First-principles data

| crystal | space group | method | result |
|---|---|---|---|
| intermetallic Mg₂Al | C2/m, monoclinic | r²SCAN | minimum Al–Al interatomic distance 2.85 Å; Mg–Al nearest-neighbor distance 2.94 Å |
| Sr2MgIn3Ga4 | P-4m2 | r²SCAN | volume-normalized absorption cross section of a small nanosphere in water (400–700 nm) 11 μm²/μm³; volume-normalized absorption cross section of a small nanosphere in water (700–1350 nm) 5.4 μm²/μm³ |
| strontium platinum zinc germanide (SrPtZnGe₂) | I4̄m2, tetragonal | r²SCAN | ρλ figure of merit along the worst transport axis 16.0 ×10⁻¹⁶ Ω m² |
| KNa2AgBr4 | Cmcm | r²SCAN+rVV10 | atomic volume 28.5 Å³/atom |
| CaCl₂·H₂O | Pnma, orthorhombic | r²SCAN+rVV10 | splitting of the top two valence bands 0.03 eV |
| intermetallic LaZr₂Ag | P4mm, tetragonal | r²SCAN | formation enthalpy -0.03 eV per atom |
| titanium vanadium telluride (TiV₃Te₈) | R3̄m, rhombohedral | r²SCAN+rVV10 | formation enthalpy -0.54 eV per atom |
| LiGe₃P₃ | Pmc2₁, orthorhombic | r²SCAN | stiffness matrix element C11 146 GPa; stiffness matrix element C12 7.8 GPa; stiffness matrix element C13 27.0 GPa; stiffness matrix element C22 48.3 GPa; stiffness matrix element C23 26.9 GPa; stiffness matrix element C33 52.5 GPa |
| FrIn(SO4)2 | C2/m | r²SCAN | S–O nearest-neighbor distance 1.45 Å; In–O nearest-neighbor distance 2.13 Å; Fr–O nearest-neighbor distance 3.25 Å |
| intermetallic MnPt₁₅In₄ | P4/mmm, tetragonal | r²SCAN | 3d orbital population per Mn atom (occupied states) 5.5; DOS-weighted average of E − E_F over occupied Mn 3d states -2.83 eV; 5d orbital population per Pt atom (occupied states) 9.0; DOS-weighted average of E − E_F over occupied Pt 5d states -3.20 eV; 5s orbital population per In atom (occupied states) 1.2; DOS-weighted average of E − E_F over occupied In 5s states -6.43 eV |
| intermetallic NiRh₄Pd | P4/mmm, tetragonal | r²SCAN | logarithmic volume derivative of the magnetic moment 7.01; bulk modulus −V(∂P/∂V) 220 GPa |
| Y₁₀Au₃As₈O₁₀ | I4, tetragonal | r²SCAN | Fermi-level density of states 0.052 per eV per atom |
| intermetallic LaNiPdSn₂ | P4/nmm, tetragonal | r²SCAN | formation enthalpy -0.70 eV per atom |
| radium cobalt tantalum oxide (Ra₃CoTa₂O₉) | P3̄m1, trigonal | r²SCAN+U shifted to the HSE06 gap | long-wavelength refractive index 2.09; high-frequency dielectric constant ε_∞ 4.36; real part of the complex refractive index at 589 nm 2.13; static electronic birefringence 0.014; optical birefringence at 589 nm 0.015; constringence 35 |
| Rb2(C6HO4Cl2)2(C6H2O4Cl2)·6H2O | P-1 | r²SCAN+rVV10 | 2p orbital population per O atom (occupied states) 4.7; O 2p-band center vs. VBM (occupied states) -4.49 eV; 3p orbital population per Cl atom (occupied states) 5.0; Cl 3p-band center vs. VBM (occupied states) -3.65 eV |
| uranium(IV) phosphite (U(HPO₃)₂) | P3̄m1, trigonal | r²SCAN+rVV10 shifted to the HSE06 gap | ordinary index n_o at 589 nm (E ⊥ c) 1.71; refractive index n in the crystallographic c direction at λ = 589 nm 1.64 |
| V2Pt3 | I4/mmm | r²SCAN | shear modulus of elasticity 115 GPa; E 295 GPa; Poisson's ratio 0.28; crystallographic density D_x 15.8 g/cc; bulk modulus −V(∂P/∂V) 227 GPa; universal anisotropy index A^U 0.76 |
| V2Rh | C2/m | r²SCAN | Fermi-level density of states 0.81 per eV per atom |
| YbSb₂S₄ | Pnma, orthorhombic | r²SCAN | Sb–S nearest-neighbor distance 2.43 Å; Yb–S nearest-neighbor distance 2.80 Å |
| C15 NdPt₂ | - | r²SCAN | ω_p 3.36 eV; Fermi velocity v_F (rms) 5.62 ×10⁵ m/s; ρ_0λ product 25.0 ×10⁻¹⁶ Ω m² |
| protactinium plutonium oxide (Pa₃Pu₂O₉) | I4̄m2, tetragonal | r²SCAN | N(E_F) with SOC 0.73 per eV per atom |
| lanthanum yttrium telluride (LaYTe₃) | Pnma, orthorhombic | r²SCAN shifted to the HSE06 gap + SOC | long-wavelength refractive index 3.21; high-frequency dielectric constant ε_∞ 10.3; real part of the complex refractive index at 589 nm 3.71; static electronic birefringence 0.055; optical birefringence at 589 nm 0.146; direct-transition absorption onset at α = 1 × 10⁴ cm⁻¹ 1.04 eV |
| intermetallic Sr₂Zn₃In₆ | P6̄2m, hexagonal | r²SCAN | ρλ figure of merit along the worst transport axis 44.5 ×10⁻¹⁶ Ω m² |
| zirconium titanium nitride (Zr₂TiN) | Immm, orthorhombic | r²SCAN | volume-normalized absorption cross section of a small nanosphere in water (400–700 nm) 15 μm²/μm³; volume-normalized absorption cross section of a small nanosphere in water (700–1350 nm) 5.2 μm²/μm³ |